DFT results

r2SCAN predicts that CrRu$_3$ (space group P6$_3$/mmc, hexagonal) has a magnetic moment of 0.20 μB per atom. r2SCAN gives Fe$_3$Ga$_4$V$_9$(0 0 1) (space group Pm, monoclinic) a surface energy of 2.20 J/m².